Computed values

Q: What does vdW-DF2 give for MeOH adsorbed on bare Rh(111) (coverage 1.01 per nm², intact)?
A: The shortest bond from adsorbate O to surface Rh is 2.36 Å.